Simulation summary

Q: What does DFT-r2SCAN give for Ba2CuF6 (space group Cmce)?
A: The average partial charge on barium by Bader partitioning is 1.73 e, the average partial charge on copper by Bader partitioning is 1.36 e and the average partial charge on fluorine by Bader partitioning is -0.80 e.

Q: What does DFT-r2SCAN give for La<sub>6</sub>CN<sub>2</sub>F<sub>3</sub> (space group C2/m)?
A: The number of electrons in occupied 2p states per N atom is 3.8, the normalized first moment of the occupied N 2p projected density of states about E<sub>F</sub> is -3.40 eV, the number of electrons in occupied 2p states per F atom is 5.5 and the normalized first moment of the occupied F 2p projected density of states about E<sub>F</sub> is -8.12 eV.

Task: estimate the r2SCAN+rVV10 result for In<sub>2</sub>ScSe<sub>4</sub> (space group R-3m).
Answer: resistivity–mean free path product along the worst axis 35.3 ×10⁻¹⁶ Ω m²

Task: estimate the DFT-r2SCAN result for GaHf<sub>2</sub>N (space group P6<sub>3</sub>/mmc).
Answer: volume-normalised absorption cross-section of a small spherical particle in water over 400–700 nm 12 μm²/μm³ and volume-normalised absorption cross-section of a small spherical particle in water over 700–1350 nm 5.4 μm²/μm³